When a neutral Ba vacancy (6-fold site) in Ba2Cd2Sb3 (C2/m) (28-atom cell) is calculated with DFT-HSE06, the theoretical largest energy gap near the Fermi level is 0.338 eV and the theoretical electronic gap between occupied and empty levels is 0.000 eV.
When neutral V_{W} (next to 4 Mo, 2 Ta and 2 W) in Ta4W3Mo4 (C2/m) (44-atom cell, from the pure elements) is calculated with PET-OMat-S (machine-learned potential), the defect formation enthalpy ΔHf is 3.89 eV.
We ran TM on Cs2PtF6(11-20) surface (P-3m1) (9.3 Å film) and found that its E_vac − E_CBM is 3.54 eV.
We ran PET-OMAD-S (machine-learned potential) on Y6PbGe3Si4 (P1) and found that its compression modulus is 80 GPa.
When neutral V_{C} (site 3 of 4) in Hf2ZrC3 (P-3m1) (36-atom cell) is calculated with DFT-HSE06, the near-Fermi-level density of states (DOS, window half-width ≈ 0.4 eV) is 0.096 states/eV per atom.
When HfTa4CN3 (Cm) is calculated with SG4, the mean atomic volume is 11.7 Å3/atom.
When the (001) surface of YVO3 (Pnma) (7.8 Å film) is calculated with DFT-r2SCAN, the total magnetic moment per atom is 0.40 Bohr magnetons per atom.
When CoPt3Ni2 (C2/m) is calculated with DFT-HSE06, the total magnetic moment per atom is 0.90 Bohr magnetons per atom.